DFT results

compound; symmetry; system; lab value; functional; remark; me* [m0]
beta-cristobalite silica; Fd-3m; -; SiO2 (amorphous): electron mass 0.5 m_e (film, tunnelling effective mass, thermally grown thin oxide, Fowler-Nordheim tunnelling); PBE+D3(BJ); -; 1.11
Mg4CdZnAs4; Pm; -; -; vdW-DF-cx; -; 0.05
GeSi3; P3m1; -1.2% isotropic strain within the (0001) plane; -; GFN1-xTB (tight binding); doubtful; 0.30
MgAl2N2F2; F-43m; -; -; r2SCAN; -; 0.33
GaBCO; -; sheet; -; PBE; -; 0.49
AuAlCl4; C2/m; pressurized to 3 GPa; -; PBE+D3(BJ); -; 0.44
cubic perovskite lead metastannate; Pm-3m; -; -; PBEsol; -; 0.25
Al4Sb3Bi; P-4m2; -; -; PBE; -; 0.05
Cd4GeSiO8; I-4; -; -; PBEsol; -; 0.26
HfSi2C3; P3m1; -; -; PBEsol; doubtful; 0.66
GaLuO3; Imm2; -; -; PBE; -; 0.30
Y2ScBN4; Cm; -; -; PBE; -; 0.47
Sn3Ge3N8; Pm; +2.25% equibiaxial strain in (001), other strain components zero; -; PBEsol; -; 0.13
BaMgS2O7; Ama2; -; -; PBE; doubtful; 0.73
BiLiOS; P4/nmm; -; -; r2SCAN; -; 0.28
Mg5S4Se; I-4m2; -; -; r2SCAN; -; 0.27